DFT results

Crystal; Space group; System; Functional; Remark; ²⁹Si Fermi contact term [MHz]; Silicon-29 dipolar hyperfine coupling constant (A∥ − A_iso)/2 [MHz]
Si (silicon); -; vacancy-F pair (v_Si–F_i), charge -1, spin 1, about C3v symmetry, nucleus: Si with 3 Si at 2.33 to 2.36 Å, with the most spin, mean of 3 alike; r2SCAN on HSE06 geometries; the isotropic part lacks core polarization; -238; -18.9
4H-silicon carbide; P63mc, hexagonal; substitutional Cr on the Si site (Cr_Si), 4H polytype, charge +1, spin 1/2, on the hexagonal site of Si, about C1 symmetry, nucleus: Si with 4 C at 1.87 to 1.91 Å, 3.1 Å from the atom with the most spin, the lower in isotropic coupling's size of 2 such; r2SCAN on HSE06 geometries; the isotropic part lacks core polarization; -13.6; -1.17
low quartz (silica); -; As-Ge pair (As_Si–Ge_Si), charge 0, spin 1/2, about C1 symmetry, nucleus: Si with 4 O at 1.61 to 1.62 Å, 3.18 Å from the atom with the most spin; PBEsol on HSE06 geometries; "this charge is never the stable one; the isotropic part lacks core polarization"; -24.3; -1.48
beta-silicon nitride; P63/m, hexagonal; C-P pair (C_N–P_Si), charge +1, spin 1/2, on the N site with 3 Si at a mean 1.73 Å, about Cs symmetry, nucleus: Si with 4 N at 1.73 to 1.75 Å, 3.4 Å from the atom with the most spin, mean of 2 alike; DD-PBE0 on HSE06 geometries; the isotropic part lacks core polarization; 2.31; -0.48
sinoite (disilicon dinitride oxide); -; nitrogen–silicon divacancy (v_N–v_Si), charge 0, spin 1/2, about C1 symmetry, nucleus: Si with 1 O at 1.63 Å and 3 N at 1.72 to 1.73 Å, 1.72 Å from the atom with the most spin, mean of 2 alike; r2SCAN on HSE06 geometries; the isotropic part lacks core polarization; 32.8; -0.61